Computed values

formula & theory & shortest bond from adsorbate Rh to surface Rh [Å] & shortest bond from adsorbate C to surface Rh [Å] & longest Rh-C bond length within the adsorbate [Å] & longest C-C bond length within the adsorbate [Å] \\
\hline
Rh(CH2CHCH2)(CH2CHCH) adsorbed on Rh(100) & rev-vdW-DF2 & 2.53 & 2.03 & 2.08 & 1.47 \\